compound; symmetry; method; result
orthorhombic AlB6N6Sb; Fmm2, #42; PBE+D3(BJ); density of states within about 0.4 eV of the Fermi level 0.109 states/eV per atom
tetragonal Fe5Co4Pt; P4/mmm, #123; DFT-PBEsol; volume 11.5 Å³/atom